Ti$_{3}$AlC(001)/amorphous HfO$_{2}$/Ti$_{3}$AlC(001), Hf atom (bonded to 5 O at 2.04 to 2.14 Å and 1 F at 2.28 Å; bonded to the added F; 2.9 Å into the amorphous HfO2 from the electrode's outer plane) at F on O's site (1.8 Å into the amorphous HfO2 from the electrode's outer plane) in a stack by LAK ΔSCF on r2SCAN geometries (remark: atoms' shifts narrowly missed their lab check; one small model of the interface; the stack's own moments are left out; without the defect, a final state screened by an electron from the metal, up to 1 eV under the poorly screened one; a final state screened by an electron from the metal, up to 1 eV under the poorly screened one; the frozen core made Hf's shifts 21% too large in test molecules) => Hf 4f chemical shift relative to the same atom in the absence of the defect 0.11 eV
HfO$_{2}$/SiO$_{2}$ on a (001)-oriented silicon substrate, Hf atom (bonded to 6 O at 1.92 to 2.24 Å; 2.4 Å from the defect's centre; 2.3 Å into the amorphous HfO2 from the SiO2/HfO2 interface nearest the channel's upper face) at an O vacancy (charge +2; 1.1 Å into the amorphous HfO2 from the SiO2/HfO2 interface nearest the channel's upper face) in a stack by HSE06 ΔSCF (remark: atoms' shifts narrowly missed their lab check; one small model of the interface; includes a wider rearrangement of the stack; a final state kept from drawing electrons into an empty level; the frozen core made Hf's shifts 21% too large in test molecules) => hafnium 4f binding energy minus its average over the interior of the amorphous HfO$_{2}$ lacking the defect 0.29 eV
bilayer of a-HfO$_{2}$ on top of a-Al$_{2}$O$_{3}$, Hf atom (bonded to 6 O at 2.00 to 2.23 Å; 2.7 Å from the defect's centre; 3.3 Å into the amorphous HfO2 from the interface) at an O vacancy (charge +2; 5.1 Å into the amorphous HfO2 from the interface) in a stack by r2SCAN ΔSCF on HSE06 geometries (remark: atoms' shifts narrowly missed their lab check; one small model of the interface; includes a wider rearrangement of the stack; the frozen core made Hf's shifts 21% too large in test molecules) => Hf 4f chemical shift relative to the same atom in the absence of the defect 0.28 eV
bilayer of a-HfO$_{2}$ on top of a-InGaZn$_{4}$O$_{7}$, Hf atom (bonded to 7 O at 1.96 to 2.43 Å; 1.9 Å from the defect's centre; 4.8 Å into the amorphous HfO2 from the interface) at an O vacancy (charge +2; 3.7 Å into the amorphous HfO2 from the interface) in a stack by r2SCAN ΔSCF on HSE06 geometries (remark: atoms' shifts narrowly missed their lab check; one small model of the interface; includes a wider rearrangement of the stack; atoms move off their sites; the defect has rebonded away from its first site; the frozen core made Hf's shifts 21% too large in test molecules) => Hf 4f chemical shift relative to the same atom in the absence of the defect 0.45 eV
monoclinic hafnia [P2$_{1}$/c, #14], interstitial Li atom complexed with S on the O site, charge +1, on the O site with 3 Hf at 2.04 to 2.14 Å, atom: Hf with 6 O at 2.03 to 2.41 Å, 1 S at 2.37 Å and 1 Li at 2.49 Å, 2.4 Å from the defect by PBEsol ΔSCF on r2SCAN geometries (remark: such values missed their lab check, which had only other elements; the frozen core may make Hf's shifts 10 to 20% too large) => Hf 4f XPS chemical shift relative to the defect-free host -0.11 eV
amorphous HfO2 on amorphous InGaZnO4, Hf atom (bonded to 6 O at 1.96 to 2.41 Å; 2.8 Å from the defect's centre; 4.6 Å into the amorphous HfO2 from the interface) at interstitial H (charge +1; 3.3 Å into the amorphous HfO2 from the interface) in a stack by HSE06 ΔSCF (remark: atoms' shifts narrowly missed their lab check; one small model of the interface; the frozen core made Hf's shifts 21% too large in test molecules) => Hf 4f chemical shift relative to the same atom in the absence of the defect 0.33 eV
bilayer of a-HfO$_{2}$ on top of a-SiO$_{2}$, Hf atom (bonded to 5 O at 1.93 to 2.19 Å and 1 H at 2.32 Å; bonded to the added H; 1.4 Å into the amorphous HfO2 from the interface) at an O vacancy with added H (charge +1; at the interface) in a stack by HSE06 ΔSCF (remark: atoms' shifts narrowly missed their lab check; one small model of the interface; the frozen core made Hf's shifts 21% too large in test molecules) => hafnium 4f binding energy minus its average over the interior of the amorphous HfO$_{2}$ lacking the defect 0.27 eV
Hf$_{0.5}$Zr$_{0.5}$O$_{2}$/SiO$_{2}$ on a (001)-oriented silicon substrate, Hf atom (bonded to 5 O at 1.91 to 2.21 Å and 1 H at 2.35 Å; bonded to the added H; 2.9 Å into the amorphous Hf0.5Zr0.5O2 from the SiO2/Hf0.5Zr0.5O2 interface nearest the channel's lower face) at interstitial H (charge -1; 4.7 Å into the amorphous Hf0.5Zr0.5O2 from the SiO2/Hf0.5Zr0.5O2 interface nearest the channel's lower face) in a stack by r2SCAN ΔSCF on HSE06 geometries (remark: atoms' shifts narrowly missed their lab check; one small model of the interface; without the defect, a final state kept from drawing electrons into an empty level; a final state kept from drawing electrons into an empty level; the frozen core made Hf's shifts 21% too large in test molecules) => Hf 4f chemical shift relative to the same atom in the absence of the defect -0.11 eV
orthorhombic Hf0.5Zr0.5O2 between TiN(111) electrodes, Hf atom (bonded to 5 O at 2.05 to 2.42 Å and 1 Ti at 3.03 Å; 3.8 Å from the defect's centre; 2.7 Å into the orthorhombic Hf0.5Zr0.5O2 from the electrode's outer plane that the polarization points away from) at F on O's site (1.4 Å outside the electrode's outer plane that the polarization points away from) in a stack by PBEsol ΔSCF on r2SCAN geometries (remark: atoms' shifts narrowly missed their lab check; one small model of the interface; atoms move off their sites; the stack's own moments are left out; without the defect, a final state screened by an electron from the metal, up to 1 eV under the poorly screened one; a final state screened by an electron from the metal, up to 1 eV under the poorly screened one; the frozen core made Hf's shifts 21% too large in test molecules) => Hf 4f chemical shift relative to the same atom in the absence of the defect -0.22 eV, initial-state Hf 4f binding energy shift relative to the same atom in the defect-free structure -0.15 eV, ΔE$_{B}$^final(Hf 4f), screening term only, vs. the same atom without the defect -0.07 eV
bilayer of a-HfO$_{2}$ on top of a-In$_{3}$GaZn$_{2}$O$_{8}$, Hf atom (bonded to 5 O at 1.93 to 2.13 Å; 2.1 Å from the defect's centre; 1.5 Å into the amorphous HfO2 from the interface) at an O vacancy (charge 0; 0.5 Å into the amorphous In3GaZn2O8 from the interface) in a stack by PBEsol ΔSCF on HSE06 geometries (remark: atoms' shifts narrowly missed their lab check; one small model of the interface; the frozen core made Hf's shifts 21% too large in test molecules) => hafnium 4f binding energy minus its average over the interior of the amorphous HfO$_{2}$ lacking the defect -0.20 eV, Hf 4f core-level shift in the initial-state approximation, relative to the average for atoms inside the amorphous HfO$_{2}$ in the absence of the defect -0.14 eV, Hf 4f final-state shift, referenced to the mean peak position in the interior of the pristine amorphous HfO$_{2}$ -0.06 eV
HfO$_{2}$ film on the Si(001) substrate, Hf atom (bonded to 5 O at 2.01 to 2.17 Å and 1 Hf at 3.46 Å; 2.0 Å from the defect's centre; 6.7 Å into the amorphous HfO2 from the interface) at an O vacancy (charge 0; 6.6 Å into the amorphous HfO2 from the interface) in a stack by r2SCAN ΔSCF on HSE06 geometries (remark: atoms' shifts narrowly missed their lab check; one small model of the interface; a final state kept from drawing electrons into an empty level; the frozen core made Hf's shifts 21% too large in test molecules) => hafnium 4f binding energy minus its average over the interior of the amorphous HfO$_{2}$ lacking the defect -0.45 eV